Relaxed structures from a DFT study of Bi at the coincidence interface of Cu(001) with TiN(001)

They can include metastable forms and reference structures, such as a clean host or a free molecule. Learned potentials proposed many of the starting structures, and made any amorphous part.

A periodic cell (BiCu104N36Ti36), relaxed in r2SCAN with the first 31 atoms held:
177
Lattice="-7.5849 5.0566 0 -5.0566 -7.5849 0 3.7924 -2.5283 23.6599" pbc="T T T"
Ti -2.956 -7.203 19.231
Ti -5.434 -5.484 19.231
N -3.381 -5.057 19.236
Ti -1.305 -4.626 19.229
Ti -8.009 -3.838 19.235
Ti -3.754 -2.96 19.229
N -1.678 -2.529 19.236
Ti 0.374 -2.102 19.231
N 2.525 -1.682 19.234
Ti -2.104 -0.383 19.231
N -0.001 -0.001 19.191
Ti -4.635 1.309 19.235
N -2.529 1.681 19.234
N -0.866 -6.723 19.313
N 0.861 -4.191 19.315
N -5.921 -3.395 19.315
Ti -6.322 -1.265 19.269
N -4.193 -0.863 19.313
Cu -1.182 -6.408 21.412
Cu 1.172 -3.877 21.412
Cu -6.232 -3.709 21.412
Cu -3.877 -1.178 21.412
Cu -6.346 -6.317 21.674
Cu -3.788 -6.297 21.678
Cu -1.272 -1.289 21.678
Cu 1.286 -1.269 21.674
Cu -1.25 -8.886 21.751
Cu -3.756 -3.778 21.751
Cu -1.303 -3.808 21.751
Cu -3.809 1.3 21.751
Cu -6.322 -1.265 21.855
Cu -5.05 -6.308 1.509
Cu -10.1 -3.779 1.504
Cu -7.57 -3.771 1.501
Cu -5.03 -3.783 1.532
Cu -2.513 -3.77 1.526
Cu -7.562 -1.258 1.517
Cu -2.523 -1.25 1.525
Cu -10.086 -1.238 1.526
Cu -5.038 -1.231 1.52
Cu -7.572 1.298 1.529
Cu -5.032 1.279 1.506
Cu -2.505 1.288 1.499
Cu -7.558 3.821 1.507
Cu -8.815 -5.031 3.266
Cu -6.301 -5.033 3.28
Cu -3.771 -5.04 3.294
Cu -11.354 -2.498 3.289
Cu -8.828 -2.512 3.279
Cu -6.291 -2.503 3.288
Cu -3.768 -2.488 3.304
Cu -1.238 -2.476 3.29
Cu -8.815 0.027 3.283
Cu -6.288 0.032 3.287
Cu -3.748 0.042 3.295
Cu -1.242 0.031 3.291
Cu -6.288 2.562 3.276
Cu -7.562 -3.778 5.045
Cu -5.035 -3.772 5.046
Cu -2.486 -3.751 5.025
Cu -10.074 -1.245 5.046
Cu -7.553 -1.235 5.041
Cu -7.546 1.319 5.031
Cu -5.001 1.335 5.038
Cu -5.042 -6.283 5.067
Cu -10.066 -3.778 5.055
Cu -5.01 -1.205 5.057
Cu -2.478 -1.196 5.095
Cu 0.048 -1.229 5.063
Cu -2.492 1.332 5.09
Cu -3.725 -7.589 6.797
Cu -3.756 -5.024 6.778
Cu -8.786 -2.536 6.812
Cu -6.275 -2.51 6.769
Cu -3.739 -2.508 6.774
Cu -1.172 -2.491 6.834
Cu -8.822 0.052 6.787
Cu -6.289 0.111 6.752
Cu -3.761 0.147 6.838
Cu -6.338 -4.988 6.91
Cu -1.19 0.089 6.856
Cu -6.238 2.566 6.87
Cu -8.826 -4.972 6.966
Cu -5.057 -1.237 8.441
Cu -2.527 -1.181 8.396
Cu -7.483 -1.106 8.421
Cu -2.46 -6.455 8.498
Cu -4.939 -6.194 8.516
Cu -2.488 -3.832 8.546
Cu -4.915 -3.684 8.634
Cu 0.248 -1.237 8.626
Cu -7.467 -3.58 8.7
Cu -5.136 1.24 8.668
Cu -7.626 1.364 8.73
Cu -2.776 1.623 9.055
Cu -9.899 -3.955 9.161
Cu -3.462 -5.23 10.239
Cu -1.639 -2.375 10.208
Cu -8.573 -1.787 10.318
Cu -3.858 -0.604 10.331
Cu -6.158 -2.331 10.391
Cu -6.409 0.039 10.372
Bi -1.083 0.141 10.451
Cu -5.854 -4.751 10.568
Cu 0.748 -2.428 10.871
Cu -3.177 -7.56 10.954
Cu -1.195 -4.543 11.015
Cu -3.869 -2.999 11.014
Cu -4.574 1.583 11.039
Cu -8.138 -4.005 11.059
N -2.993 -7.197 12.964
N -5.495 -5.499 13.024
Ti -3.423 -5.098 12.973
N -1.274 -4.659 12.999
N -8.027 -3.812 13.021
Ti -5.922 -3.38 13.004
N -3.815 -2.969 13.005
Ti -1.701 -2.514 12.993
N 0.407 -2.13 12.975
Ti -8.393 -1.691 12.972
N -6.333 -1.285 13.026
Ti -4.262 -0.858 12.993
Ti -6.746 0.805 13.012
N -4.637 1.248 13.01
Ti -2.501 1.638 13.034
Ti -5.088 3.36 13.037
N -2.147 -0.458 13.088
Ti -0.018 -0.032 13.077
N -3.381 -5.073 15.026
N -1.7 -2.551 15.037
N -8.439 -1.699 15.047
Ti -2.947 -7.171 15.081
Ti -5.482 -5.477 15.1
Ti -1.282 -4.658 15.074
Ti -8.018 -3.799 15.079
N -5.912 -3.383 15.064
Ti -3.804 -2.963 15.079
Ti 0.406 -2.141 15.09
Ti -6.339 -1.279 15.118
N -4.234 -0.86 15.063
Ti -2.136 -0.447 15.108
N -0.012 -0.017 15.072
N -6.754 0.825 15.06
Ti -4.644 1.247 15.085
N -2.538 1.674 15.051
N -5.07 3.356 15.052
N -2.95 -7.171 17.191
Ti -0.842 -6.746 17.193
N -5.48 -5.481 17.203
Ti -3.376 -5.069 17.163
N -1.271 -4.643 17.193
Ti 0.837 -4.228 17.185
N -8.01 -3.795 17.201
Ti -5.905 -3.369 17.191
N -3.8 -2.956 17.198
Ti -1.695 -2.533 17.166
N 0.413 -2.119 17.196
Ti 2.517 -1.691 17.161
N -6.329 -1.271 17.237
Ti -4.234 -0.852 17.198
N -2.119 -0.428 17.211
Ti -0.003 -0.008 17.16
N -4.643 1.256 17.204
Ti -2.529 1.678 17.166
Cu -5.05 -7.575 23.399
Cu 0.01 -7.6 23.415
Cu -2.502 -7.549 23.374
Cu -2.495 -5.079 23.419
Cu -7.539 -5.021 23.41
Cu -5.073 -5.032 23.378
Cu -0.017 -5.049 23.414
Cu -5.02 -2.513 23.416
Cu -2.544 -2.488 23.42
Cu 0.031 -2.535 23.375
Cu 2.5 -2.543 23.413
Cu -5.054 0.033 23.413
Cu -2.537 -0.016 23.378

A periodic cell (BiCu104N36Ti36), relaxed in r2SCAN with the first 31 atoms held:
177
Lattice="-7.5849 5.0566 0 -5.0566 -7.5849 0 3.7924 -2.5283 23.6599" pbc="T T T"
Ti -2.956 -7.203 19.231
Ti -5.434 -5.484 19.231
N -3.381 -5.057 19.236
Ti -1.305 -4.626 19.229
Ti -8.009 -3.838 19.235
Ti -3.754 -2.96 19.229
N -1.678 -2.529 19.236
Ti 0.374 -2.102 19.231
N 2.525 -1.682 19.234
Ti -2.104 -0.383 19.231
N -0.001 -0.001 19.191
Ti -4.635 1.309 19.235
N -2.529 1.681 19.234
N -0.866 -6.723 19.313
N 0.861 -4.191 19.315
N -5.921 -3.395 19.315
Ti -6.322 -1.265 19.269
N -4.193 -0.863 19.313
Cu -1.182 -6.408 21.412
Cu 1.172 -3.877 21.412
Cu -6.232 -3.709 21.412
Cu -3.877 -1.178 21.412
Cu -6.346 -6.317 21.674
Cu -3.788 -6.297 21.678
Cu -1.272 -1.289 21.678
Cu 1.286 -1.269 21.674
Cu -1.25 -8.886 21.751
Cu -3.756 -3.778 21.751
Cu -1.303 -3.808 21.751
Cu -3.809 1.3 21.751
Cu -6.322 -1.265 21.855
Cu -5.052 -6.324 1.512
Cu -10.097 -3.798 1.505
Cu -7.57 -3.786 1.506
Cu -5.03 -3.796 1.531
Cu -2.51 -3.782 1.525
Cu -10.08 -1.253 1.526
Cu -7.558 -1.275 1.52
Cu -2.526 -1.267 1.53
Cu -5.037 -1.249 1.523
Cu -7.572 1.279 1.538
Cu -5.03 1.258 1.505
Cu -2.509 1.268 1.504
Cu -7.56 3.801 1.516
Cu -8.817 -5.059 3.276
Cu -6.302 -5.056 3.274
Cu -3.763 -5.055 3.285
Cu -11.346 -2.52 3.278
Cu -8.826 -2.538 3.287
Cu -6.289 -2.525 3.297
Cu -3.771 -2.513 3.317
Cu -1.245 -2.504 3.302
Cu -8.815 0.001 3.292
Cu -6.283 0.005 3.298
Cu -3.753 0.012 3.308
Cu -1.246 0.002 3.298
Cu -6.28 2.533 3.278
Cu -5.027 -6.307 5.037
Cu -2.495 -3.793 5.044
Cu -7.556 -1.267 5.048
Cu 0.064 -1.254 5.048
Cu -7.537 1.289 5.031
Cu -10.067 -3.808 5.06
Cu -7.556 -3.817 5.053
Cu -5.042 -3.814 5.051
Cu -10.087 -1.274 5.061
Cu -5.018 -1.244 5.082
Cu -2.479 -1.237 5.117
Cu -5.001 1.301 5.062
Cu -2.482 1.299 5.091
Cu -3.743 -7.634 6.822
Cu -3.801 -5.087 6.823
Cu -8.8 -2.573 6.801
Cu -6.296 -2.564 6.785
Cu -3.771 -2.58 6.795
Cu -1.136 -2.529 6.802
Cu -8.82 0.022 6.787
Cu -6.307 0.071 6.782
Cu -3.758 0.082 6.825
Cu -1.144 0.097 6.835
Cu -6.297 -5.039 6.941
Cu -6.222 2.547 6.894
Cu -8.785 -5.03 6.966
Cu -2.399 -1.215 8.303
Cu -2.467 -6.449 8.446
Cu -5.091 -1.333 8.442
Cu -2.503 -3.829 8.505
Cu -7.527 -1.151 8.472
Cu -5.07 1.236 8.616
Cu -4.95 -6.327 8.686
Cu -7.528 -3.623 8.667
Cu 0.198 -1.261 8.686
Cu -7.628 1.357 8.732
Cu -4.987 -3.84 8.777
Cu -9.934 -3.932 9.081
Cu -2.412 1.582 9.051
Cu -3.344 -5.235 10.23
Cu -1.667 -2.392 10.201
Cu -8.725 -1.873 10.34
Cu -6.447 0.029 10.341
Cu -6.27 -2.462 10.383
Bi -3.652 -0.452 10.395
Cu -0.923 -0.047 10.421
Cu -3.495 -7.56 10.743
Cu -5.699 -5.166 10.914
Cu -1.145 -4.558 11.03
Cu -8.033 -4.077 11.034
Cu -3.943 -3.104 11.043
Cu 0.55 -2.266 10.997
Cu -4.794 1.864 10.975
N -2.994 -7.178 12.945
N -5.514 -5.476 12.969
Ti -3.389 -5.107 12.964
N -1.274 -4.643 13.004
Ti -10.141 -4.147 13.023
N -8.035 -3.793 13.01
Ti -5.936 -3.348 13.028
N -3.816 -2.946 13.025
Ti -1.704 -2.501 12.995
N 0.404 -2.121 13.016
Ti -8.383 -1.674 12.969
N -6.325 -1.267 13.027
N -2.122 -0.433 13.047
Ti -0.055 -0.005 12.987
Ti -6.728 0.818 13.027
N -4.653 1.264 13.021
Ti -2.551 1.625 13.018
Ti -4.273 -0.862 13.108
N -3.385 -5.067 15.021
N -1.7 -2.537 15.038
N -8.443 -1.686 15.049
N -0.016 -0.001 15.03
N -2.544 1.685 15.041
N -5.074 3.377 15.048
Ti -2.958 -7.156 15.08
Ti -5.494 -5.477 15.069
Ti -1.28 -4.643 15.075
Ti -8.023 -3.791 15.078
N -5.916 -3.376 15.068
Ti -3.8 -2.976 15.094
Ti 0.401 -2.112 15.08
Ti -6.346 -1.271 15.133
N -4.232 -0.847 15.109
Ti -2.119 -0.431 15.107
N -6.756 0.84 15.068
Ti -4.657 1.284 15.097
N -2.955 -7.165 17.19
Ti -0.846 -6.741 17.192
N -5.481 -5.478 17.188
Ti -3.375 -5.07 17.159
N -1.271 -4.638 17.194
Ti 0.837 -4.222 17.191
N -8.011 -3.792 17.2
Ti -5.906 -3.368 17.188
N -3.801 -2.957 17.203
Ti -1.698 -2.524 17.167
N 0.411 -2.109 17.192
Ti 2.517 -1.678 17.161
N -6.331 -1.266 17.246
Ti -4.226 -0.845 17.19
N -2.115 -0.422 17.207
Ti -0.004 0 17.163
N -4.645 1.266 17.21
Ti -2.532 1.679 17.164
Cu -5.048 -7.584 23.402
Cu -2.503 -7.558 23.377
Cu 0.012 -7.61 23.417
Cu -2.494 -5.088 23.417
Cu -0.018 -5.057 23.416
Cu -7.541 -5.032 23.415
Cu -5.071 -5.04 23.381
Cu 2.5 -2.552 23.416
Cu -5.019 -2.519 23.416
Cu -2.542 -2.497 23.422
Cu 0.032 -2.544 23.374
Cu -5.05 0.025 23.415
Cu -2.539 -0.025 23.379

A periodic cell (BiCu104N36Ti36), relaxed in r2SCAN with the first 31 atoms held:
177
Lattice="-7.5849 5.0566 0 -5.0566 -7.5849 0 3.7924 -2.5283 23.6599" pbc="T T T"
Ti -2.956 -7.203 19.231
Ti -5.434 -5.484 19.231
N -3.381 -5.057 19.236
Ti -1.305 -4.626 19.229
Ti -8.009 -3.838 19.235
Ti -3.754 -2.96 19.229
N -1.678 -2.529 19.236
Ti 0.374 -2.102 19.231
N 2.525 -1.682 19.234
Ti -2.104 -0.383 19.231
N -0.001 -0.001 19.191
Ti -4.635 1.309 19.235
N -2.529 1.681 19.234
N -0.866 -6.723 19.313
N 0.861 -4.191 19.315
N -5.921 -3.395 19.315
Ti -6.322 -1.265 19.269
N -4.193 -0.863 19.313
Cu -1.182 -6.408 21.412
Cu 1.172 -3.877 21.412
Cu -6.232 -3.709 21.412
Cu -3.877 -1.178 21.412
Cu -6.346 -6.317 21.674
Cu -3.788 -6.297 21.678
Cu -1.272 -1.289 21.678
Cu 1.286 -1.269 21.674
Cu -1.25 -8.886 21.751
Cu -3.756 -3.778 21.751
Cu -1.303 -3.808 21.751
Cu -3.809 1.3 21.751
Cu -6.322 -1.265 21.855
Cu -5.073 -6.301 1.516
Cu -10.126 -3.77 1.508
Cu -7.598 -3.756 1.508
Cu -5.055 -3.772 1.537
Cu -2.533 -3.765 1.524
Cu -10.106 -1.229 1.53
Cu -7.587 -1.246 1.528
Cu -5.068 -1.22 1.527
Cu -2.55 -1.242 1.528
Cu -7.599 1.301 1.533
Cu -5.06 1.283 1.507
Cu -2.533 1.297 1.508
Cu -7.582 3.828 1.512
Cu -8.866 -5.015 3.268
Cu -6.337 -5.016 3.277
Cu -3.794 -5.029 3.29
Cu -11.386 -2.49 3.297
Cu -8.871 -2.494 3.295
Cu -6.329 -2.485 3.304
Cu -3.8 -2.478 3.304
Cu -1.274 -2.472 3.292
Cu -8.849 0.04 3.31
Cu -3.793 0.05 3.301
Cu -1.278 0.036 3.291
Cu -6.33 0.051 3.312
Cu -6.329 2.573 3.283
Cu -5.089 -6.26 5.05
Cu -7.624 -3.77 5.032
Cu -5.054 -3.761 5.041
Cu -2.537 -3.738 5.048
Cu -10.129 -3.766 5.086
Cu -10.128 -1.224 5.08
Cu -7.607 -1.214 5.074
Cu -5.051 -1.198 5.071
Cu -2.521 -1.199 5.094
Cu -0.004 -1.212 5.081
Cu -2.553 1.34 5.067
Cu -7.601 1.361 5.069
Cu -5.052 1.362 5.058
Cu -6.32 -2.533 6.734
Cu -3.82 -7.514 6.793
Cu -6.385 -4.963 6.838
Cu -8.85 -2.571 6.829
Cu -3.762 -2.505 6.823
Cu -8.896 0.088 6.812
Cu -3.813 0.126 6.82
Cu -1.299 0.143 6.843
Cu -6.339 0.158 6.757
Cu -3.838 -5.012 6.858
Cu -1.247 -2.445 6.883
Cu -8.852 -5.011 7.017
Cu -6.282 2.617 6.951
Cu -5.158 -1.265 8.371
Cu -7.54 -1.14 8.354
Cu -2.479 -6.44 8.513
Cu -2.622 -1.055 8.514
Cu -2.521 -3.792 8.612
Cu -5.272 -6.017 8.657
Cu -7.419 -3.642 8.686
Cu -5.122 1.188 8.7
Cu -7.662 1.326 8.742
Cu -4.933 -3.682 8.756
Bi 0.223 -0.887 9.16
Cu -2.709 1.539 9.18
Cu -9.74 -4.039 9.283
Cu -3.504 -5.29 10.233
Cu -1.703 -2.32 10.297
Cu -8.479 -1.83 10.301
Cu -6.137 -2.459 10.434
Cu -4.125 -0.81 10.351
Cu -6.48 -0.056 10.36
Cu -5.813 -5.202 10.939
Cu -1.247 -4.57 11.004
Cu 0.709 -2.688 11.021
Cu -2 0.039 10.986
Cu -3.014 -7.518 11.054
Cu -8.039 -4.065 11.076
Cu -3.856 -3.104 11.062
Cu -4.498 1.468 11.057
N -2.971 -7.208 12.986
N -5.479 -5.49 12.977
Ti -3.38 -5.099 12.977
N -1.261 -4.674 13.007
N -8.011 -3.824 13.041
Ti -5.906 -3.354 13.028
N -3.788 -2.974 13.026
Ti -1.669 -2.54 12.977
N 0.431 -2.135 12.981
Ti -8.374 -1.708 12.977
N -6.316 -1.293 13.042
Ti -4.251 -0.868 12.99
N -2.076 -0.431 12.97
Ti -0.006 -0.018 13.019
Ti -6.722 0.743 13.038
N -4.617 1.236 13.039
Ti -2.514 1.67 13.049
Ti -5.061 3.325 13.044
N -3.369 -5.079 15.029
N -1.682 -2.548 15.028
N 0.001 -0.017 15.021
Ti -2.94 -7.182 15.078
Ti -5.469 -5.476 15.083
Ti -1.274 -4.66 15.083
Ti -8.009 -3.805 15.101
N -5.895 -3.385 15.072
Ti -3.777 -2.966 15.086
Ti 0.416 -2.145 15.083
N -8.426 -1.705 15.056
Ti -6.318 -1.289 15.135
N -4.209 -0.864 15.06
Ti -2.11 -0.446 15.078
N -6.741 0.815 15.075
Ti -4.629 1.24 15.102
N -2.521 1.667 15.063
N -5.06 3.348 15.055
N -2.947 -7.173 17.189
Ti -0.836 -6.749 17.199
N -5.472 -5.485 17.193
Ti -3.367 -5.073 17.164
N -1.265 -4.646 17.195
Ti 0.839 -4.228 17.19
N -8.004 -3.798 17.207
Ti -5.898 -3.374 17.193
N -3.791 -2.958 17.197
Ti -1.686 -2.532 17.164
N 0.417 -2.118 17.192
Ti 2.52 -1.692 17.164
N -6.32 -1.273 17.245
Ti -4.218 -0.854 17.197
N -2.109 -0.429 17.191
Ti 0 -0.01 17.155
N -4.637 1.252 17.209
Ti -2.519 1.674 17.163
Cu -5.061 -7.571 23.403
Cu -0.004 -7.595 23.417
Cu -2.514 -7.545 23.38
Cu -2.509 -5.072 23.424
Cu -7.551 -5.017 23.414
Cu -5.085 -5.027 23.38
Cu -0.031 -5.047 23.417
Cu -5.031 -2.511 23.417
Cu -2.557 -2.484 23.418
Cu 0.018 -2.531 23.379
Cu 2.489 -2.538 23.416
Cu -5.066 0.04 23.414
Cu -2.55 -0.013 23.382

A periodic cell (BiCu104N36Ti36), relaxed in r2SCAN with the first 31 atoms held:
177
Lattice="-7.5849 5.0566 0 -5.0566 -7.5849 0 3.7924 -2.5283 23.6599" pbc="T T T"
Ti -2.956 -7.203 19.231
Ti -5.434 -5.484 19.231
N -3.381 -5.057 19.236
Ti -1.305 -4.626 19.229
Ti -8.009 -3.838 19.235
Ti -3.754 -2.96 19.229
N -1.678 -2.529 19.236
Ti 0.374 -2.102 19.231
N 2.525 -1.682 19.234
Ti -2.104 -0.383 19.231
N -0.001 -0.001 19.191
Ti -4.635 1.309 19.235
N -2.529 1.681 19.234
N -0.866 -6.723 19.313
N 0.861 -4.191 19.315
N -5.921 -3.395 19.315
Ti -6.322 -1.265 19.269
N -4.193 -0.863 19.313
Cu -1.182 -6.408 21.412
Cu 1.172 -3.877 21.412
Cu -6.232 -3.709 21.412
Cu -3.877 -1.178 21.412
Cu -6.346 -6.317 21.674
Cu -3.788 -6.297 21.678
Cu -1.272 -1.289 21.678
Cu 1.286 -1.269 21.674
Cu -1.25 -8.886 21.751
Cu -3.756 -3.778 21.751
Cu -1.303 -3.808 21.751
Cu -3.809 1.3 21.751
Cu -6.322 -1.265 21.855
Cu -5.035 -6.328 1.513
Cu -10.079 -3.801 1.512
Cu -7.555 -3.793 1.508
Cu -5.015 -3.808 1.528
Cu -2.494 -3.794 1.523
Cu -10.065 -1.257 1.528
Cu -7.549 -1.282 1.517
Cu -5.023 -1.257 1.523
Cu -2.505 -1.276 1.532
Cu -7.557 1.275 1.534
Cu -5.016 1.259 1.514
Cu -2.491 1.266 1.511
Cu -7.54 3.796 1.513
Cu -8.791 -5.06 3.291
Cu -6.275 -5.062 3.288
Cu -3.744 -5.065 3.298
Cu -11.318 -2.524 3.284
Cu -8.799 -2.539 3.294
Cu -6.267 -2.542 3.289
Cu -3.746 -2.537 3.305
Cu -1.213 -2.523 3.302
Cu -8.794 -0.003 3.3
Cu -6.273 -0.003 3.286
Cu -3.734 0.002 3.294
Cu -1.212 -0.005 3.289
Cu -6.262 2.53 3.288
Cu -4.997 -1.278 5.05
Cu -4.986 -6.334 5.059
Cu -10.044 -3.792 5.068
Cu -7.51 -3.798 5.074
Cu -5.012 -3.819 5.075
Cu -2.472 -3.799 5.068
Cu -10.041 -1.271 5.071
Cu -7.514 -1.283 5.056
Cu -2.447 -1.259 5.071
Cu 0.084 -1.247 5.062
Cu -7.514 1.27 5.052
Cu -4.987 1.264 5.051
Cu -2.44 1.268 5.077
Cu -3.742 -5.11 6.821
Cu -8.766 -5.028 6.822
Cu -8.755 -2.512 6.843
Cu -3.761 -2.526 6.812
Cu -1.169 -2.508 6.811
Cu -8.727 0.027 6.827
Cu -6.248 -0.044 6.793
Cu -3.676 -0.011 6.791
Cu -6.276 2.538 6.836
Cu -3.662 -7.625 6.894
Cu -6.261 -5.101 6.908
Cu -6.222 -2.568 6.891
Cu -1.106 0.049 6.885
Cu -2.524 -3.735 8.456
Cu -2.398 -1.161 8.477
Cu -2.311 -6.253 8.552
Cu -7.624 -3.783 8.568
Cu -7.327 -1.202 8.643
Cu -4.982 -4.017 8.69
Cu 0.122 -1.362 8.664
Cu -4.766 -6.453 8.784
Cu -7.691 1.24 8.816
Bi -4.965 1.217 8.817
Cu -4.836 -1.577 8.863
Cu -10.077 -3.624 8.987
Cu -2.165 1.412 9.071
Cu -3.319 -4.998 10.283
Cu -6.323 -2.989 10.326
Cu -1.673 -2.489 10.279
Cu -8.621 -2.085 10.362
Cu -0.895 -0.19 10.464
Cu -3.325 -0.459 10.564
Cu -3.442 -7.353 10.89
Cu -8.184 -4.404 10.931
Cu -5.645 -5.348 10.968
Cu -0.978 -4.722 10.971
Cu -4.012 -2.803 11.003
Cu 0.646 -2.207 10.992
Cu -6.224 -0.738 10.96
Cu -4.799 1.37 11.28
N -2.997 -7.174 12.946
Ti -1.722 -2.486 12.95
N -5.527 -5.479 12.985
Ti -3.39 -5.068 12.952
N -1.286 -4.638 12.979
Ti -10.129 -4.155 13.03
N -8.053 -3.806 12.98
Ti -5.964 -3.359 12.993
N -3.837 -2.942 12.995
N 0.398 -2.119 13.011
Ti -8.42 -1.693 12.968
N -6.343 -1.25 13.012
N -2.141 -0.421 13.018
Ti -0.06 -0.017 13.007
Ti -2.534 1.614 13.025
Ti -4.26 -0.857 13.053
Ti -6.805 0.856 13.074
N -4.667 1.257 13.131
N -3.395 -5.059 15.013
N -1.714 -2.532 15.026
N -8.451 -1.684 15.046
N -0.021 0.001 15.036
Ti -2.964 -7.147 15.075
Ti -5.492 -5.468 15.073
Ti -1.307 -4.636 15.079
Ti -8.028 -3.797 15.081
N -5.925 -3.374 15.053
Ti -3.814 -2.967 15.08
Ti 0.395 -2.107 15.09
Ti -6.351 -1.268 15.115
N -4.241 -0.852 15.086
Ti -2.138 -0.433 15.108
N -6.773 0.841 15.089
Ti -4.656 1.274 15.115
N -2.545 1.685 15.053
N -5.08 3.38 15.053
Ti -2.539 -9.255 17.165
N -2.959 -7.163 17.186
Ti -0.846 -6.742 17.192
N -5.482 -5.475 17.186
Ti -3.376 -5.064 17.16
N -1.277 -4.637 17.193
Ti 0.82 -4.223 17.195
N -8.014 -3.79 17.201
Ti -5.916 -3.365 17.191
N -3.807 -2.954 17.194
Ti -1.703 -2.521 17.168
N 0.406 -2.107 17.195
N -6.334 -1.266 17.233
Ti -4.229 -0.854 17.197
N -2.119 -0.421 17.206
Ti -0.01 -0.003 17.16
N -4.649 1.263 17.216
Ti -2.526 1.683 17.167
Cu -5.041 -7.588 23.405
Cu -2.498 -7.561 23.377
Cu 0.021 -7.616 23.415
Cu -2.486 -5.093 23.416
Cu -0.008 -5.059 23.417
Cu -7.532 -5.034 23.414
Cu -5.065 -5.045 23.38
Cu 2.507 -2.554 23.417
Cu -5.011 -2.522 23.414
Cu -2.534 -2.5 23.425
Cu 0.038 -2.545 23.379
Cu -5.041 0.021 23.415
Cu -2.528 -0.026 23.381
